First-principles data

- LiCaAgAl in F-43m, No. 216: revTPSS theoretical bandgap energy 0.00 eV
- TaW2Mo2C5 in P3m1, No. 156, P3m1 ordering, 17% unlike pairs: DFT-PBE theoretical bandgap energy 0.00 eV
- ScGaN2 in P-3m1: WC theoretical bandgap energy 0.47 eV
- CuZn2GaS4 in I-42m, +2% uniaxial strain along [001]: DFT-r2SCAN theoretical bandgap energy 1.74 eV
- Al3As2Sb in Imm2, No. 44, +1.12% [100]/[001] shear strain: B3LYP theoretical bandgap energy 2.52 eV
- CuNi3Sn2Bi in Cm, No. 8: DFT-PBE theoretical bandgap energy 0.00 eV
- ordered Mg0.25Zn0.75Se in P3m1, No. 156, constrained to the MgZn3S4 lattice: HSE06@PBE theoretical bandgap energy 3.02 eV
- VCuCl2F in C2/m, No. 12: DFT-HSE06 theoretical bandgap energy 2.94 eV
- Sr2ZrSnO6 in Fm-3m, No. 225: MS2 theoretical bandgap energy 4.64 eV
- SnGeTe2 in R-3m: HSE03 theoretical bandgap energy 0.40 eV
- Sb2SSeTe in R3m, No. 160, +0.75% isotropic strain within the (0001) plane: PBE0@PBE theoretical bandgap energy 1.04 eV
- TaNb5Bi6 in Cm: DFT (LDA) theoretical bandgap energy 0.00 eV
- TiSiO4 in P21, No. 4, constrained to the SiGeO4 lattice: rSCAN theoretical bandgap energy 4.77 eV
- YScAlN3 in Imm2, No. 44: HSE03 theoretical bandgap energy 1.36 eV
- Se in C2/m, at 0.5 GPa: DFT-r2SCAN theoretical bandgap energy 0.00 eV; vs measured: Se (hexagonal tellurium structure) at ambient pressure: band gap 1.8 eV (298 K)
- MgCdZn2S4 in P3m1, No. 156, +3% uniaxial deformation along [0001]: PBE0@PBE theoretical bandgap energy 3.33 eV